At the HSE06 on r2SCAN geometries level, an O atom (bonded to 2 In and 1 Ga at 1.91 to 2.13 Å) in low-density non-crystalline InGaZnO$_{4}$ (mass density 5.53 g/cm³) (quenched sample no. 6, free of defects) (remark: such values missed their lab check; a learned potential made the glass) shows a quadrupole coupling C_Q of ¹⁷O of 4.96 MHz.

At the r2SCAN on r2SCAN+rVV10 geometries level, a C atom (bonded to 3 H and C; C-C 1.53 Å; the 3rd highest in binding energy of 3 such; one of 2 alike) of gaseous N,N'-di-tert-butylacetamidine (HtBu-amd) (molecule in vacuo) shows a Bader charge of C (ground state) of 0.00 e and a Bader charge of C (with the core hole, counting its charge) of -1.09 e.